Computed values

* Si(001) 2×1 surface without co-adsorbates, reaction CH3* + H* → CH4(g) (recombinative desorption) at neighbouring atoms of two dimers in one row (Si-CH3 and Si-H), A = 2.36 nm² per surface cell: rev-vdW-DF2//r²SCAN+rVV10 (remark: r2SCAN+rVV10 missed its lab check on barriers) activation energy 2.49 eV, barrier for the back reaction of the adsorbed products 1.31 eV
* methylated a-SiO2 (SiOCH model) with 2.8 Si-CH3 and 1.4 OH per nm², reaction C3H9Si* + H2 → C3H10Si + H* at a full inhibitor layer of (dimethylamino)trimethylsilane (bound by SiMe3(NMe2) + H* → SiC3H9* + C2H7N; 0.7 per nm²), A = 1.45 nm² per cell: optB88-vdW//r²SCAN+rVV10 (remark: r2SCAN+rVV10 missed its lab check on layers' densities and losses; one patch of a glass that a learned potential made; the slab may have a lower form) ΔE‡ (from the adsorbed state) 2.59 eV, ETS relative to the separated reactants 2.53 eV, ΔE, separated reactants → adsorbed products 0.88 eV, net reaction energy with reactants and products at infinite separation 1.50 eV, ΔE_des (gaseous product) 0.63 eV